DFT results

Calculations on RbLaO2 (R-3m) with DFT (r2SCAN) yield a modulus of the lanthanum nuclear quadrupole coupling e²Qq/h of 96.8 MHz, a La NQR frequency ν_NQR (highest line) of 20.7 MHz, a principal component of the electric field gradient at the oxygen site of 1.03 ×10²¹ V/m², an EFG asymmetry parameter η at the O site of 0.00, a modulus of the oxygen nuclear quadrupole coupling e²Qq/h of 0.639 MHz and an O NQR frequency ν_NQR (highest line) of 0.192 MHz.
Calculations on Cu8Al2Ge (C2/m) with DFT (r2SCAN) yield a modulus of the germanium nuclear quadrupole coupling e²Qq/h of 7.36 MHz and a Ge NQR frequency ν_NQR (highest line) of 1.20 MHz.
With DFT (r2SCAN), we obtain for KSr2AtO6 (R-3, No. 148) a modulus of the oxygen nuclear quadrupole coupling e²Qq/h of 8.48 MHz and an O NQR frequency ν_NQR (highest line) of 2.54 MHz.
With DFT (r2SCAN), we obtain for La2Mg4NiPd (Amm2) a modulus of the palladium nuclear quadrupole coupling e²Qq/h of 215 MHz and a Pd NQR frequency ν_NQR (highest line) of 60.7 MHz.
Calculations on intermetallic Ca2Pd2Sn (Immm, No. 71) with DFT (r2SCAN) yield a modulus of the palladium nuclear quadrupole coupling e²Qq/h of 154 MHz, a Pd NQR frequency ν_NQR (highest line) of 43.6 MHz, a principal component of the electric field gradient at the tin site of 2.40 ×10²¹ V/m² and an EFG asymmetry parameter η at the Sn site of 0.73.
Calculations on intermetallic Ca5Ga2Al3Sn (P-6m2, No. 187) with DFT (r2SCAN) yield a modulus of the aluminum nuclear quadrupole coupling e²Qq/h of 1.09 MHz, an Al NQR frequency ν_NQR (highest line) of 0.293 MHz, a principal component of the electric field gradient at the tin site of 2.27 ×10²¹ V/m² and an EFG asymmetry parameter η at the Sn site of 0.00.
With DFT (r2SCAN), we obtain for Ta2MnFeIr2Zn2 (P-4m2, No. 115) a modulus of the zinc nuclear quadrupole coupling e²Qq/h of 1.73 MHz and a Zn NQR frequency ν_NQR (highest line) of 0.511 MHz.
With r2SCAN+rVV10, we obtain for the barium bismuth iron selenide Ba2BiFeSe5 (Pnma, No. 62) a modulus of the bismuth nuclear quadrupole coupling e²Qq/h of 356 MHz, a Bi NQR frequency ν_NQR (highest line) of 59.3 MHz, a principal component of the electric field gradient at the iron site of -3.17 ×10²¹ V/m² and an EFG asymmetry parameter η at the Fe site of 0.55.
With r2SCAN+U, we obtain for the aluminum titanium vanadium oxide AlTiV2O6 (R3, No. 146) a modulus of the titanium nuclear quadrupole coupling e²Qq/h of 1.24 MHz and a Ti NQR frequency ν_NQR (highest line) of 0.266 MHz.
With DFT (r2SCAN), we obtain for the copper scandium sulfide CuScS2 (Pnma, No. 62) a modulus of the scandium nuclear quadrupole coupling e²Qq/h of 1.85 MHz and a Sc NQR frequency ν_NQR (highest line) of 0.386 MHz.
Calculations on SrGe(BO3)2 (R-3, No. 148) with DFT (r2SCAN) yield a modulus of the germanium nuclear quadrupole coupling e²Qq/h of 3.51 MHz, a Ge NQR frequency ν_NQR (highest line) of 0.584 MHz, a principal component of the electric field gradient at the boron site of 2.80 ×10²¹ V/m², an EFG asymmetry parameter η at the B site of 0.00, a modulus of the boron nuclear quadrupole coupling e²Qq/h of 2.75 MHz and a B NQR frequency ν_NQR (highest line) of 1.38 MHz.
Calculations on the magnesium bismuth hydride Mg2BiH (Pnma, No. 62) with DFT (r2SCAN) yield a modulus of the hydrogen nuclear quadrupole coupling e²Qq/h of 0.035 MHz and a H NQR frequency ν_NQR (highest line) of 0.028 MHz.
With r2SCAN+U, we obtain for the lead iron plutonium oxide PbFePuO6 (P-31c, No. 163) a modulus of the oxygen nuclear quadrupole coupling e²Qq/h of 2.89 MHz and an O NQR frequency ν_NQR (highest line) of 0.791 MHz.
Calculations on the cesium copper fluoride CsCuF5 (Immm, No. 71) with DFT (r2SCAN) yield a modulus of the copper nuclear quadrupole coupling e²Qq/h of 25.9 MHz and a Cu NQR frequency ν_NQR (highest line) of 13.0 MHz.
With DFT (r2SCAN), we obtain for intermetallic HfZn11Al (C2/m, No. 12) a modulus of the aluminum nuclear quadrupole coupling e²Qq/h of 1.65 MHz and an Al NQR frequency ν_NQR (highest line) of 0.494 MHz.
With DFT (r2SCAN), we obtain for the cesium sodium copper arsenide CsNa2Cu3As2 (R-3m, No. 166) a modulus of the sodium nuclear quadrupole coupling e²Qq/h of 4.30 MHz, a Na NQR frequency ν_NQR (highest line) of 2.15 MHz, a principal component of the electric field gradient at the copper site of -7.59 ×10²¹ V/m², an EFG asymmetry parameter η at the Cu site of 0.19, a modulus of the copper nuclear quadrupole coupling e²Qq/h of 40.4 MHz and a Cu NQR frequency ν_NQR (highest line) of 20.3 MHz.
Calculations on K3Cu2NiF9 (C2) with r2SCAN+U yield a modulus of the nickel nuclear quadrupole coupling e²Qq/h of 1.76 MHz and a Ni NQR frequency ν_NQR (highest line) of 0.906 MHz.
With DFT (r2SCAN), we obtain for intermetallic CaPt2Al2 (I4/mmm, No. 139) a modulus of the aluminum nuclear quadrupole coupling e²Qq/h of 0.347 MHz and an Al NQR frequency ν_NQR (highest line) of 0.104 MHz.
With r2SCAN+rVV10, we obtain for Sc2S2BrCl (Pmm2, No. 25) a modulus of the chlorine nuclear quadrupole coupling e²Qq/h of 9.69 MHz and a Cl NQR frequency ν_NQR (highest line) of 5.12 MHz.
With DFT (r2SCAN), we obtain for Sc2TaMn5B2 (P4/mbm) a modulus of the tantalum nuclear quadrupole coupling e²Qq/h of 633 MHz, a Ta NQR frequency ν_NQR (highest line) of 136 MHz, a principal component of the electric field gradient at the boron site of -0.37 ×10²¹ V/m², an EFG asymmetry parameter η at the B site of 0.02, a modulus of the boron nuclear quadrupole coupling e²Qq/h of 0.365 MHz and a B NQR frequency ν_NQR (highest line) of 0.182 MHz.
With DFT (r2SCAN), we obtain for intermetallic Mg2CuAu4 (I4/mmm, No. 139) a modulus of the copper nuclear quadrupole coupling e²Qq/h of 12.1 MHz and a Cu NQR frequency ν_NQR (highest line) of 6.07 MHz.
Calculations on intermetallic Sc8Co2In (Imm2, No. 44) with DFT (r2SCAN) yield a modulus of the indium nuclear quadrupole coupling e²Qq/h of 124 MHz and an In NQR frequency ν_NQR (highest line) of 19.7 MHz.
Calculations on intermetallic ScZr2Rh9 (P4/mmm, No. 123) with DFT (r2SCAN) yield a modulus of the zirconium nuclear quadrupole coupling e²Qq/h of 0.715 MHz and a Zr NQR frequency ν_NQR (highest line) of 0.215 MHz.
Calculations on the rubidium indium antimonide RbInSb (C2/m, No. 12) with r2SCAN+rVV10 yield a modulus of the indium nuclear quadrupole coupling e²Qq/h of 85.4 MHz, an In NQR frequency ν_NQR (highest line) of 13.1 MHz, a principal component of the electric field gradient at the antimony site of -10.5 ×10²¹ V/m², an EFG asymmetry parameter η at the Sb site of 0.05, a modulus of the antimony nuclear quadrupole coupling e²Qq/h of 138 MHz and a Sb NQR frequency ν_NQR (highest line) of 41.2 MHz.
With r2SCAN+U, we obtain for BaPuV2O8 (C2/m) a modulus of the vanadium nuclear quadrupole coupling e²Qq/h of 3.15 MHz and a V NQR frequency ν_NQR (highest line) of 0.632 MHz.
With DFT (r2SCAN), we obtain for intermetallic CaZn10Al2 (Fmmm, No. 69) a modulus of the aluminum nuclear quadrupole coupling e²Qq/h of 1.67 MHz and an Al NQR frequency ν_NQR (highest line) of 0.462 MHz.
With DFT (r2SCAN), we obtain for HfNiZn5 (P4/mmm) a modulus of the nickel nuclear quadrupole coupling e²Qq/h of 1.36 MHz and a Ni NQR frequency ν_NQR (highest line) of 0.682 MHz.
With DFT (r2SCAN), we obtain for Ag6In2Al (C2/c) a modulus of the aluminum nuclear quadrupole coupling e²Qq/h of 4.04 MHz and an Al NQR frequency ν_NQR (highest line) of 1.11 MHz.
With DFT (r2SCAN), we obtain for the gadolinium manganese aluminum sulfide Gd3MnAlS7 (P6_3, No. 173) a modulus of the manganese nuclear quadrupole coupling e²Qq/h of 1.74 MHz, a Mn NQR frequency ν_NQR (highest line) of 0.522 MHz, a principal component of the electric field gradient at the aluminum site of -0.25 ×10²¹ V/m², an EFG asymmetry parameter η at the Al site of 0.01, a modulus of the aluminum nuclear quadrupole coupling e²Qq/h of 0.897 MHz and an Al NQR frequency ν_NQR (highest line) of 0.269 MHz.
Calculations on Ba2Pd6CuGe (C2/m) with DFT (r2SCAN) yield a modulus of the copper nuclear quadrupole coupling e²Qq/h of 27.1 MHz, a Cu NQR frequency ν_NQR (highest line) of 13.6 MHz, a principal component of the electric field gradient at the germanium site of -12.9 ×10²¹ V/m², an EFG asymmetry parameter η at the Ge site of 0.09, a modulus of the germanium nuclear quadrupole coupling e²Qq/h of 61.0 MHz and a Ge NQR frequency ν_NQR (highest line) of 10.2 MHz.
Calculations on Zr2Ni2Cu (Immm) with DFT (r2SCAN) yield a modulus of the nickel nuclear quadrupole coupling e²Qq/h of 19.9 MHz, a Ni NQR frequency ν_NQR (highest line) of 10.2 MHz, a principal component of the electric field gradient at the copper site of 6.36 ×10²¹ V/m², an EFG asymmetry parameter η at the Cu site of 0.82, a modulus of the copper nuclear quadrupole coupling e²Qq/h of 33.8 MHz and a Cu NQR frequency ν_NQR (highest line) of 18.7 MHz.
With r2SCAN+rVV10, we obtain for alpha-HIO3 a modulus of the iodine nuclear quadrupole coupling e²Qq/h of 1006 MHz and an I NQR frequency ν_NQR (highest line) of 294 MHz.